crystal, space group, case, method, remark, result
Al5AgNi4, P4/mmm, "neutral silver vacancy, supercell size: 40 atoms", HSE06 hybrid DFT, -, density of states N(E) averaged over approximately E_F ± 0.4 eV 0.263 states/eV per atom
CaScAuTe3, P21/m, -, DFT (PBEsol), -, atomic volume 26 Å³/atom
In2Sc3LuF14, Imm2, -, DFT (PBEsol), -, median optical transition energy 8.302 eV; energy relative to the composition-weighted average of Sc2InF7 and Lu2InF7 in their Cmmm forms 3.097 meV atom⁻¹
Al3Cu2La3, P2_1/m, "lead-for-aluminum substitution (9-fold site), on 1 of 12 sublattice sites", r2SCAN+SOC, -, density of states N(E) averaged over approximately E_F ± 0.4 eV 0.687 states/eV per atom
Y5CN4, R-3m, "(11-20) facet, film 6.9 angstroms in thickness", HSE06 hybrid DFT, doubtful, calculated bandgap energy 0.5 eV
CuScCaSe3, P2_1/m, "(001) facet, film 16.9 angstroms in thickness", r2SCAN+D3(BJ), -, EA 4.4 eV
LiNaK2Te2, P-4m2, -, r2SCAN meta-GGA, -, atomic volume 33 Å³/atom
W6Ta5Ti, Immm, "(001) facet, film 20.3 angstroms in thickness", r2SCAN meta-GGA, -, E_vac − E_F 4.9 eV